Crystal & Symmetry & Case & Method & Remark & Result \\
\hline
AlInSi2 & P4/mmm & - & PBEsol & - & Debye temperature from elastic constants 179.0 K \\
CdSbO2F & P21/m & - & HSE06+D3(BJ) & - & ΔHf -1.57 eV/atom \\
MoTiN & P4/mmm & - & r2SCAN & - & ρ 7.289 g/cc; average nearest-neighbor distance 2.079 Å; lattice parameter a 2.911 Å; c lattice constant 4.242 Å; mean bond length between the Mo site and its 2 nearest neighbours 2.121 Å \\
SnZr2 & I4/mcm & - & r²SCAN+SOC & - & ΔHf -0.51 eV/atom \\
Al5Ag & P-1 & - & PBEsol & - & lowest ω_opt(Γ) (< 0 if imaginary) 79.78 cm^-1; electron-phonon coupling constant λ 0.401; electron mean free path (EMFP) at room temperature 14.97 nm \\
Ga2Fe & Fm-3m & - & r2SCAN & not the ground state; doubtful & aggregate shear-wave velocity VS 2.491 km/s; Debye temperature from elastic constants 338.9 K \\
ZnCoSr2O2Se2 & P3m1 & - & SevenNet-0 (machine-learned potential) & not the ground state; without LO-TO splitting & highest-frequency Γ mode without LO–TO splitting 510 cm^-1 \\
Lu2O2Te & P-3m1 & biaxially strained by -0.5% in the (10-10) plane & PBEsol & without LO-TO splitting & highest-frequency Γ mode without LO–TO splitting 469 cm^-1 \\
GeClBr & C2/m & under 2 GPa pressure & RS-DDH & - & theoretical bandgap energy 3.49 eV \\
Cu6RhPt & P4/mmm & - & r²SCAN+rVV10 & - & ΔHf -0.05 eV/atom \\
LiRuBr4 & I-4 & - & AM05 & doubtful: a missing or small moment may come from starting with too little spin, or none & highest spin magnetic moment among all atomic sites 0.738 Bohr magnetons \\
AuPd3 & I4/mmm & - & optB88-vdW & without LO-TO splitting & highest-frequency Γ mode without LO–TO splitting 198 cm^-1 \\
CuAuSrGe2 & I-4m2 & biaxially strained by +2.25% in the (001) plane & MS-B86bl & - & near-Fermi-level density of states (DOS, window half-width ≈ 0.2 eV) 0.323 states/eV per atom; strain energy per atom 6.438 meV atom⁻¹; mean biaxial stress (tension positive) 2.503 GPa \\
W3Ta2Hf & P-3m1 & - & r2SCAN & - & volume 17.2 Å³/atom \\
AlNiMn & P4/nmm & - & PBEsol & - & ρ 6.915 g/cc; average nearest-neighbor distance 2.376 Å; lattice parameter a 2.777 Å; c lattice constant 8.758 Å; mean bond length between the Ni site and its 8 nearest neighbours 2.442 Å \\
Nb3TaN4O4 & Cm & - & PBEsol & doubtful & electron effective mass m* 0.88 m0 \\